Computed values

With DFT-r2SCAN, we obtain for BaCaNb4O8 (P2_1/m) (temperature: 300) a κ_L along the highest-κ direction at room temperature (r2SCAN, BTE) of 24.49 W m⁻¹ K⁻¹, a Tr(κ_L)/3 of the isotopically pure material at room temperature (BTE, r2SCAN functional) of 17.68 W m⁻¹ K⁻¹, a four-phonon scattering rate of heat-carrying phonons normalized to their total rate at room temperature (Boltzmann equation, r2SCAN functional) of 3 % and a Λ at κ_cum/κ_L = 0.5 (r2SCAN phonon BTE, 300 K) of 35.4 nm.
With DFT-r2SCAN, we obtain for Cs4LuSc3O8 (P1) (temperature: 300) a κ_L along the highest-κ direction at room temperature (r2SCAN, BTE) of 1.06 W m⁻¹ K⁻¹, a Tr(κ_L)/3 of the isotopically pure material at room temperature (BTE, r2SCAN functional) of 0.94 W m⁻¹ K⁻¹, a four-phonon scattering rate of heat-carrying phonons normalized to their total rate at room temperature (Boltzmann equation, r2SCAN functional) of 26 % and a Λ at κ_cum/κ_L = 0.5 (r2SCAN phonon BTE, 300 K) of 1.6 nm.
Calculations on lithium monophosphide (LiP) (P2_1/c) (temperature: 300) with DFT-r2SCAN yield a κ_L along the highest-κ direction at room temperature (r2SCAN, BTE) of 2.98 W m⁻¹ K⁻¹, a Tr(κ_L)/3 of the isotopically pure material at room temperature (BTE, r2SCAN functional) of 2.11 W m⁻¹ K⁻¹, a four-phonon scattering rate of heat-carrying phonons normalized to their total rate at room temperature (Boltzmann equation, r2SCAN functional) of 10 % and a Λ at κ_cum/κ_L = 0.5 (r2SCAN phonon BTE, 300 K) of 12.5 nm.
With DFT-r2SCAN, we obtain for α-cristobalite germania (temperature: 300) a κ_L along the highest-κ direction at room temperature (r2SCAN, BTE) of 9.30 W m⁻¹ K⁻¹, a worst-direction phonon thermal conductivity k_ph at room temperature (Boltzmann transport, r2SCAN) of 5.49 W m⁻¹ K⁻¹, a κ_L,max/κ_L,min at room temperature (r2SCAN, BTE) of 1.69, a Tr(κ_L)/3 of the isotopically pure material at room temperature (BTE, r2SCAN functional) of 6.83 W m⁻¹ K⁻¹, a r2SCAN average phonon linewidth-to-frequency ratio at room temperature of 2.0 % and a four-phonon scattering rate of heat-carrying phonons normalized to their total rate at room temperature (Boltzmann equation, r2SCAN functional) of 34 %.
Calculations on BaCaBe4As4 (P-3m1) (temperature: 300, grain: 50) with r2SCAN+rVV10 yield a κ_L along the highest-κ direction at room temperature (r2SCAN, BTE) of 13.27 W m⁻¹ K⁻¹, a Tr(κ_L)/3 of the isotopically pure material at room temperature (BTE, r2SCAN functional) of 10.15 W m⁻¹ K⁻¹, a four-phonon scattering rate of heat-carrying phonons normalized to their total rate at room temperature (Boltzmann equation, r2SCAN functional) of 10 %, a Λ at κ_cum/κ_L = 0.5 (r2SCAN phonon BTE, 300 K) of 24.9 nm and a phonon thermal conductivity at 50 nm grain size normalized to the bulk value (r2SCAN with dispersion, 300 K) of 58 %.
With DFT-r2SCAN, we obtain for rhabdophane-type neodymium orthophosphate a κ_L along the highest-κ direction at room temperature (r2SCAN, BTE) of 6.83 W m⁻¹ K⁻¹, a Λ at κ_cum/κ_L = 0.5 (r2SCAN phonon BTE, 300 K) of 32.5 nm, a Tr(κ_L)/3 of the isotopically pure material at room temperature (BTE, r2SCAN functional) of 4.85 W m⁻¹ K⁻¹ and a four-phonon scattering rate of heat-carrying phonons normalized to their total rate at room temperature (Boltzmann equation, r2SCAN functional) of 7 %.
With r2SCAN+rVV10, we obtain for Ba6(Te2O6)(TeO3)2Br4 (C2/m) (temperature: 300) a κ_L along the highest-κ direction at room temperature (r2SCAN, BTE) of 1.29 W m⁻¹ K⁻¹, a Tr(κ_L)/3 of the isotopically pure material at room temperature (BTE, r2SCAN functional) of 0.99 W m⁻¹ K⁻¹, a four-phonon scattering rate of heat-carrying phonons normalized to their total rate at room temperature (Boltzmann equation, r2SCAN functional) of 14 % and a Λ at κ_cum/κ_L = 0.5 (r2SCAN phonon BTE, 300 K) of 13.7 nm.
With DFT-r2SCAN, we obtain for MgCoRhO4 (Imma) (temperature: 300) a κ_L along the highest-κ direction at room temperature (r2SCAN, BTE) of 60.30 W m⁻¹ K⁻¹, a Tr(κ_L)/3 of the isotopically pure material at room temperature (BTE, r2SCAN functional) of 56.11 W m⁻¹ K⁻¹, a four-phonon scattering rate of heat-carrying phonons normalized to their total rate at room temperature (Boltzmann equation, r2SCAN functional) of 2 % and a Λ at κ_cum/κ_L = 0.5 (r2SCAN phonon BTE, 300 K) of 196.3 nm.
With DFT-r2SCAN, we obtain for ThNiGe (F-43m) (temperature: 300) a κ_L along the highest-κ direction at room temperature (r2SCAN, BTE) of 2.66 W m⁻¹ K⁻¹, a worst-direction phonon thermal conductivity k_ph at room temperature (Boltzmann transport, r2SCAN) of 2.66 W m⁻¹ K⁻¹, a κ_L,max/κ_L,min at room temperature (r2SCAN, BTE) of 1.00, a Tr(κ_L)/3 of the isotopically pure material at room temperature (BTE, r2SCAN functional) of 2.72 W m⁻¹ K⁻¹, a ⟨Γ/ω⟩ (phonon BTE, r2SCAN, 300 K) of 2.9 % and a Λ at κ_cum/κ_L = 0.5 (r2SCAN phonon BTE, 300 K) of 24.1 nm.
Calculations on Sr3Al2As4 (C2/c) (temperature: 300, grain: 50) with r2SCAN+rVV10 yield a κ_L along the highest-κ direction at room temperature (r2SCAN, BTE) of 2.20 W m⁻¹ K⁻¹, a Tr(κ_L)/3 of the isotopically pure material at room temperature (BTE, r2SCAN functional) of 1.99 W m⁻¹ K⁻¹, a four-phonon scattering rate of heat-carrying phonons normalized to their total rate at room temperature (Boltzmann equation, r2SCAN functional) of 9 %, a Λ at κ_cum/κ_L = 0.5 (r2SCAN phonon BTE, 300 K) of 34.8 nm and a phonon thermal conductivity at 50 nm grain size normalized to the bulk value (r2SCAN with dispersion, 300 K) of 61 %.
With DFT-r2SCAN, we obtain for LiLuMgN2 (P3m1) a κ_L along the highest-κ direction at room temperature (r2SCAN, BTE) of 11.29 W m⁻¹ K⁻¹, a Λ at κ_cum/κ_L = 0.5 (r2SCAN phonon BTE, 300 K) of 27.4 nm, a Tr(κ_L)/3 of the isotopically pure material at room temperature (BTE, r2SCAN functional) of 8.60 W m⁻¹ K⁻¹ and a four-phonon scattering rate of heat-carrying phonons normalized to their total rate at room temperature (Boltzmann equation, r2SCAN functional) of 7 %.
Calculations on TiSnO4 (P2/c) (temperature: 300) with DFT-r2SCAN yield a κ_L along the highest-κ direction at room temperature (r2SCAN, BTE) of 14.11 W m⁻¹ K⁻¹, a worst-direction phonon thermal conductivity k_ph at room temperature (Boltzmann transport, r2SCAN) of 9.56 W m⁻¹ K⁻¹, a κ_L,max/κ_L,min at room temperature (r2SCAN, BTE) of 1.48, a Tr(κ_L)/3 of the isotopically pure material at room temperature (BTE, r2SCAN functional) of 12.06 W m⁻¹ K⁻¹, a ⟨Γ/ω⟩ (phonon BTE, r2SCAN, 300 K) of 1.7 % and a relative coherence contribution to the lattice thermal conductivity at room temperature (BTE, r2SCAN) of 4 %.
Calculations on SrZnNBr (Cmcm) (temperature: 300) with DFT-r2SCAN yield a κ_L along the highest-κ direction at room temperature (r2SCAN, BTE) of 11.78 W m⁻¹ K⁻¹, a κ_lat along the lowest-conductivity axis (T = 300 K, r²SCAN) of 2.39 W m⁻¹ K⁻¹, a κ_ph anisotropy (most conductive over least conductive direction) at room temperature in r2SCAN of 4.9, a Tr(κ_L)/3 of the isotopically pure material at room temperature (BTE, r2SCAN functional) of 6.32 W m⁻¹ K⁻¹, a r2SCAN average phonon linewidth-to-frequency ratio at room temperature of 1.7 % and a relative coherence contribution to the lattice thermal conductivity at room temperature (BTE, r2SCAN) of 2 %.
Calculations on LaAlTeO6 (P312) (temperature: 300, grain: 20) with DFT-r2SCAN yield a κ_L along the highest-κ direction at room temperature (r2SCAN, BTE) of 8.82 W m⁻¹ K⁻¹, a Tr(κ_L)/3 of the isotopically pure material at room temperature (BTE, r2SCAN functional) of 8.33 W m⁻¹ K⁻¹, a four-phonon scattering rate of heat-carrying phonons normalized to their total rate at room temperature (Boltzmann equation, r2SCAN functional) of 4 % and a Λ at κ_cum/κ_L = 0.5 (r2SCAN phonon BTE, 300 K) of 29.9 nm.
Calculations on gamma-Na2BeF4 (Pnma) with DFT-r2SCAN yield a κ_L along the highest-κ direction at room temperature (r2SCAN, BTE) of 3.05 W m⁻¹ K⁻¹, a Λ at κ_cum/κ_L = 0.5 (r2SCAN phonon BTE, 300 K) of 9.9 nm, a Tr(κ_L)/3 of the isotopically pure material at room temperature (BTE, r2SCAN functional) of 2.56 W m⁻¹ K⁻¹ and a four-phonon scattering rate of heat-carrying phonons normalized to their total rate at room temperature (Boltzmann equation, r2SCAN functional) of 13 %.
Calculations on Dy3CuSiSe7 (P63) (temperature: 300) with r2SCAN+rVV10 yield a κ_L along the highest-κ direction at room temperature (r2SCAN, BTE) of 1.49 W m⁻¹ K⁻¹, a Tr(κ_L)/3 of the isotopically pure material at room temperature (BTE, r2SCAN functional) of 1.45 W m⁻¹ K⁻¹, a four-phonon scattering rate of heat-carrying phonons normalized to their total rate at room temperature (Boltzmann equation, r2SCAN functional) of 7 % and a Λ at κ_cum/κ_L = 0.5 (r2SCAN phonon BTE, 300 K) of 31.7 nm.
Calculations on half-Heusler DyNiSb with DFT-r2SCAN yield a κ_L along the highest-κ direction at room temperature (r2SCAN, BTE) of 9.32 W m⁻¹ K⁻¹, a Λ at κ_cum/κ_L = 0.5 (r2SCAN phonon BTE, 300 K) of 31.2 nm, a Tr(κ_L)/3 of the isotopically pure material at room temperature (BTE, r2SCAN functional) of 9.59 W m⁻¹ K⁻¹ and a four-phonon scattering rate of heat-carrying phonons normalized to their total rate at room temperature (Boltzmann equation, r2SCAN functional) of 8 %.
Calculations on 2H-YCuO2 (temperature: 300, grain: 20) with DFT-r2SCAN yield a κ_L along the highest-κ direction at room temperature (r2SCAN, BTE) of 26.32 W m⁻¹ K⁻¹, a Tr(κ_L)/3 of the isotopically pure material at room temperature (BTE, r2SCAN functional) of 22.11 W m⁻¹ K⁻¹, a four-phonon scattering rate of heat-carrying phonons normalized to their total rate at room temperature (Boltzmann equation, r2SCAN functional) of 14 % and a Λ at κ_cum/κ_L = 0.5 (r2SCAN phonon BTE, 300 K) of 184.1 nm.
With DFT-r2SCAN, we obtain for GaAl2N3 (P3m1) (temperature: 300) a κ_L along the highest-κ direction at room temperature (r2SCAN, BTE) of 160.37 W m⁻¹ K⁻¹, a κ_lat along the lowest-conductivity axis (T = 300 K, r²SCAN) of 56.40 W m⁻¹ K⁻¹, a κ_ph anisotropy (most conductive over least conductive direction) at room temperature in r2SCAN of 2.8, a Tr(κ_L)/3 of the isotopically pure material at room temperature (BTE, r2SCAN functional) of 133.54 W m⁻¹ K⁻¹, a ⟨Γ/ω⟩ (phonon BTE, r2SCAN, 300 K) of 0.2 % and a Λ at κ_cum/κ_L = 0.5 (r2SCAN phonon BTE, 300 K) of 149.1 nm.
With r2SCAN+rVV10, we obtain for LaCuSe2 (P21/c) (temperature: 300) a κ_L along the highest-κ direction at room temperature (r2SCAN, BTE) of 1.80 W m⁻¹ K⁻¹, a Tr(κ_L)/3 of the isotopically pure material at room temperature (BTE, r2SCAN functional) of 1.56 W m⁻¹ K⁻¹, a four-phonon scattering rate of heat-carrying phonons normalized to their total rate at room temperature (Boltzmann equation, r2SCAN functional) of 13 % and a Λ at κ_cum/κ_L = 0.5 (r2SCAN phonon BTE, 300 K) of 28.5 nm.
With DFT-r2SCAN, we obtain for NaAgF4 (I4/mcm) (temperature: 300) a κ_L along the highest-κ direction at room temperature (r2SCAN, BTE) of 1.77 W m⁻¹ K⁻¹, a worst-direction phonon thermal conductivity k_ph at room temperature (Boltzmann transport, r2SCAN) of 1.67 W m⁻¹ K⁻¹, a κ_L,max/κ_L,min at room temperature (r2SCAN, BTE) of 1.06, a Tr(κ_L)/3 of the isotopically pure material at room temperature (BTE, r2SCAN functional) of 1.74 W m⁻¹ K⁻¹, a r2SCAN average phonon linewidth-to-frequency ratio at room temperature of 4.9 % and a relative coherence contribution to the lattice thermal conductivity at room temperature (BTE, r2SCAN) of 17 %.
Calculations on spinel MgRh2O4 (Fd-3m) (temperature: 300) with DFT-r2SCAN yield a κ_L along the highest-κ direction at room temperature (r2SCAN, BTE) of 55.21 W m⁻¹ K⁻¹, a Tr(κ_L)/3 of the isotopically pure material at room temperature (BTE, r2SCAN functional) of 56.13 W m⁻¹ K⁻¹, a four-phonon scattering rate of heat-carrying phonons normalized to their total rate at room temperature (Boltzmann equation, r2SCAN functional) of 3 %, a Λ at κ_cum/κ_L = 0.5 (r2SCAN phonon BTE, 300 K) of 206.6 nm and a r2SCAN isotope effect P = (κ_pure − κ_nat)/κ_nat on the lattice thermal conductivity at room temperature of 1.7 %.
Calculations on LiSiBO4 (I-4) with DFT-r2SCAN yield a κ_L along the highest-κ direction at room temperature (r2SCAN, BTE) of 28.44 W m⁻¹ K⁻¹, a Λ at κ_cum/κ_L = 0.5 (r2SCAN phonon BTE, 300 K) of 43.3 nm, a Tr(κ_L)/3 of the isotopically pure material at room temperature (BTE, r2SCAN functional) of 28.56 W m⁻¹ K⁻¹ and a four-phonon scattering rate of heat-carrying phonons normalized to their total rate at room temperature (Boltzmann equation, r2SCAN functional) of 6 %.
With DFT-r2SCAN, we obtain for ullmannite-type IrSbSe (P213) (temperature: 300) a κ_L along the highest-κ direction at room temperature (r2SCAN, BTE) of 16.25 W m⁻¹ K⁻¹, a worst-direction phonon thermal conductivity k_ph at room temperature (Boltzmann transport, r2SCAN) of 16.25 W m⁻¹ K⁻¹, a κ_L,max/κ_L,min at room temperature (r2SCAN, BTE) of 1.00, a Tr(κ_L)/3 of the isotopically pure material at room temperature (BTE, r2SCAN functional) of 16.61 W m⁻¹ K⁻¹, a ⟨Γ/ω⟩ (phonon BTE, r2SCAN, 300 K) of 0.2 % and a relative coherence contribution to the lattice thermal conductivity at room temperature (BTE, r2SCAN) of 1 %.